DFT results

crystal & system & theory & remark & result \\
\hline
gas-phase dissociation Hf(NH2)(NMe2) → Hf(NMe2) + NH2 & - & PBE0-D3(BJ)//ωB97X-D3(BJ) & not checked against measurements & bond dissociation energy at 0 K 4.33 eV \\
amorphous indium gallium zinc oxide with an atomic ratio of In:Ga:Zn = 3:2:1 & O atom (neighbours Ga at 1.80 Å (which has 5 O), Zn at 2.03 Å (5 O), In at 2.11 Å (6 O)), defect-free, quenched sample 2 & r2SCAN ΔSCF & not checked against measurements; a learned potential made the glass & core-level O 1s binding-energy shift (relative to its element's mean in the defect-free film) -0.75 eV \\